Simulation summary

Formula & Symmetry & Method & Remark & ΔE_mix vs. Cm ScGa₃O₆ and Cm AlGa₃O₆ [meV/atom] \\
\hline
AlGa₆O₁₂Sc & No. 1 & LDA & doubtful: it includes the strain energy of another functional's geometry & 7.238 \\